Calculated properties

Au10Zn6Ga in P-31m was studied in r²SCAN, where its E_form equals -0.16 eV per atom.
Within r²SCAN+rVV10, CsTlIBr in R3m is found to have an E_form of -1.32 eV per atom.
BaRhAuSb2 in P4/nmm was studied in r²SCAN+rVV10, where its E_form equals -0.78 eV per atom.
CuFeIBr3 in P1 was studied in r²SCAN+U+rVV10, where its E_form equals -0.48 eV per atom.
Ba2NiAu in Amm2 was studied in r²SCAN, where its E_form equals -0.31 eV per atom.
FePt14Ga in Amm2 was studied in r²SCAN, where its E_form equals -0.14 eV per atom.
Within r²SCAN, CaNiIn2 in Cmcm is found to have an E_form of -0.44 eV per atom.
Within r²SCAN, Ba2NiGe3 in Fmmm is found to have an E_form of -0.58 eV per atom.